Calculated properties

compound, case, theory, remark, Eckart tunneling correction factor for the highest transition state at 100 °C, Eckart tunneling correction factor for the highest transition state at 200 °C, Eckart tunneling correction factor for the highest transition state at 300 °C, Eckart tunneling correction factor for the highest transition state at 400 °C
Ga(C2H5)3 + CH3OH → Ga(C2H5)2(CH3O) + C2H6 (gas-phase protonolysis), -, ωB97M-V//ωB97X-D3(BJ), -, 3.6, 2.2, 1.7, 1.5
gas-phase reaction HfI4 + Si(NH2)4 → Hf(NHSi(NH2)3)I3 + HI, second reactant: a molecular model of an amino group; surface modeled: silicon nitride, ωB97M-V//ωB97X-D3(BJ), "another of the model's groups binds in the highest saddle, which may lie too low", 1, 1, 1, 1